First-principles data

A Cu_{Sn} center in SnGe3Se3Te (R3m) (1/4 substitution) was studied in PET-MAD-S 1.6 (machine-learned potential), where its substitution energy equals 0.26 eV.

Within LDA, a Sn_{Al} center in Ag7Al (Fm-3m) (1/4 substitution) is found to have a density of states within about 0.4 eV of the Fermi level of 0.260 states/eV per atom.

Within HISS, a neutral Cu interstitial in NaBaGaF6 (P312) (27-atom cell) is found to have a calculated widest gap near the Fermi level of 2.969 eV, a calculated gap between filled and empty levels of 2.969 eV, a net spin moment of the cell of 1 μB and a largest spin moment on one atom of 0.510 μB.

Within r2SCAN+rVV10, a Va_{O}^0 center in Na2Pd3O4 (Immm) (calculated in a cell of 36 atoms) is found to have a calculated widest gap near the Fermi level of 0.439 eV and a calculated gap between filled and empty levels of 0.439 eV.